Simulation summary

optB88-vdW//rev-vdW-DF2 predicts that the reaction H2* → 2 H* on Si-terminated IrSi(011) (axes b < a < c) precovered with 15.3 Si per nm² (1.57 nm² cell) (remark: the same calculation in rev-vdW-DF2 missed its lab check on clean surfaces' barriers; the layer is metastable; the clean surface was searched harder than the layer; the clean surface's value is doubtful) has a transition-state energy relative to that on the clean surface, both referenced to the gas phase of 0.14 eV.

optB88-vdW//rev-vdW-DF2 predicts that the reaction TiF4* → TiF3* + F* on Al-terminated γ-TiAl(110) precovered with 8.8 CH3 per nm² (1.37 nm² cell) (remark: the same calculation in rev-vdW-DF2 missed its lab check on clean surfaces' barriers; the layer has a lower arrangement that the search missed; the barrier may be too high, as the path starts above the reactants' lowest state; the surface itself rearranges; the layer rearranges into a higher form than its reference, and a lower one may exist; the search may have missed a lower arrangement of the layer; may include a further rebuilding of the surface; the layer is metastable) has a transition-state energy relative to that on the clean surface, both referenced to the gas phase of 1.25 eV.

optB88-vdW//rev-vdW-DF2 gives the reaction SiH3N(CH3)2* → SiH2N(CH3)2* + H* on Si-terminated CoSi2(111) precovered with 0.7 iPr-dad per nm² (1.49 nm² cell, iPr-dad: 1,4-diisopropyl-1,4-diazabutadiene) (remark: the same calculation in rev-vdW-DF2 missed its lab check on clean surfaces' barriers; the clean surface was searched harder than the layer; the saddle is mainly another motion than the bond's breaking; the clean surface's cell may differ in width; the clean surface's value is doubtful) a transition-state energy relative to that on the clean surface, both referenced to the gas phase of 0.07 eV.

optB88-vdW//rev-vdW-DF2 gives the reaction NH3* → NH2* + H* on Ru(0001) precovered with 1.9 (MeCp) per nm² (1.59 nm² cell) (remark: the same calculation in rev-vdW-DF2 missed its lab check on clean surfaces' barriers; the clean surface's cell may differ in width) a transition-state energy relative to that on the clean surface, both referenced to the gas phase of 0.14 eV.

RPBE//rev-vdW-DF2 gives the reaction AlH3(N(CH3)3)* → AlH3* + N(CH3)3* on Ir(111) precovered with 2.5 Me-amd per nm² (1.61 nm² cell, Me-amd: N,N'-dimethylacetamidinate) (remark: the barrier may be too high, as the path starts above the reactants' lowest state; the clean surface's cell may differ in width; the clean surface's value is doubtful) a transition-state energy relative to that on the clean surface, both referenced to the gas phase of 2.29 eV.

RPBE//rev-vdW-DF2 gives the step Rh(CH₂CHCH₂)₃* + H* → Rh(CH₂CHCH₂)₂* + CH₃CHCH₂* on Rh(211) with a preadsorbed H coverage of 11.2 nm⁻² (1.78 nm² cell) (remark: a lower path, on which other bonds change too, may exist; the clean surface's value is doubtful; the barrier may be too low, as DFT didn't follow the whole path; the clean surface's cell may differ in width; it binds differently on the clean surface) a transition-state energy relative to that on the clean surface, both referenced to the gas phase of 1.54 eV.

optB88-vdW//rev-vdW-DF2 gives the reaction Mo(CH2CHCH2)Cp(CO)2* + H* → MoCp(CO)2* + CH3CHCH2* on Mo(321) precovered with 10.8 H per nm² (1.67 nm² cell) (remark: the same calculation in rev-vdW-DF2 missed its lab check on clean surfaces' barriers; the clean surface's value is doubtful; the barrier may be too low, as DFT didn't follow the whole path; the clean surface was searched harder than the layer; the clean surface's cell may differ in width; it binds differently on the clean surface) a transition-state energy relative to that on the clean surface, both referenced to the gas phase of 2.61 eV.

RPBE//rev-vdW-DF2 gives the reaction AlH3(N(CH3)3)* → AlH3* + N(CH3)3* on Al-terminated θ-CuAl2(001) precovered with 1.1 hfac per nm² (1.83 nm² cell, hfac: hexafluoroacetylacetonate) (remark: the saddle has no imaginary mode on a rigid slab; the clean surface's cell may differ in width) a transition-state energy relative to that on the clean surface, both referenced to the gas phase of 0.32 eV.

rev-vdW-DF2 gives WOCl₄* → WOCl₃* + Cl* on the Si-terminated tetragonal WSi₂(112) surface with 3.2 N(CH₃)₂/nm² preadsorbed (1.24 nm² cell) (remark: this method missed its lab check on clean surfaces' barriers; the layer rearranges into a higher form than its reference, and a lower one may exist; the clean surface was searched harder than the layer; the clean surface's value is doubtful) a transition-state energy relative to that on the clean surface, both referenced to the gas phase of 0.84 eV.

optB88-vdW//rev-vdW-DF2 predicts that the reaction SiH3CH3* → CH3* + SiH3* on Si-terminated MnP-type RhSi(011) (axes b < a < c) precovered with 8.8 CH3 per nm² (1.58 nm² cell) (remark: the same calculation in rev-vdW-DF2 missed its lab check on clean surfaces' barriers; the layer has a lower arrangement that the search missed; counts from the reactant's rearranged layer; the top may be too high, as its layer is in a higher form than the reactant's; the search may have missed a lower arrangement of the layer; only an estimate, as no saddle converged; it binds differently on the clean surface) has a transition-state energy relative to that on the clean surface, both referenced to the gas phase of 1.77 eV.

r2SCAN+rVV10//rev-vdW-DF2 gives the Pt(CH₃)₂(CO)₂* → Pt(CH₂)(CH₃)(CO)₂* + H* elementary reaction on Si-terminated PtSi ((011) facet, axes b < a < c) with an Si precoverage of 15.8 per nm² (1.58 nm² cell) (remark: the same calculation in rev-vdW-DF2 missed its lab check on clean surfaces' barriers; the surface itself rearranges; the search may have missed a lower arrangement of the layer; a lower path, on which other bonds change too, may exist; it binds differently on the clean surface) a transition-state energy relative to that on the clean surface, both referenced to the gas phase of 1.31 eV.

r2SCAN+rVV10//rev-vdW-DF2 gives the reaction H2* → 2 H* on Si-terminated TaSi2(10-12) precovered with 15.7 H per nm² (1.53 nm² cell) (remark: the same calculation in rev-vdW-DF2 missed its lab check on clean surfaces' barriers; the layer has a lower arrangement that the search missed; the surface itself rearranges; counts from the reactant's rearranged layer; the search may have missed a lower arrangement of the layer; DFT didn't follow the whole path; the clean surface's value is doubtful) a transition-state energy relative to that on the clean surface, both referenced to the gas phase of 0.41 eV.